Compound	Space group	Theory	Mass density [g/cc]	Energy relative to competing phases [meV/atom]
monoclinic Na₃Cr₄O₁₂	C2	r²SCAN+U	2.84	32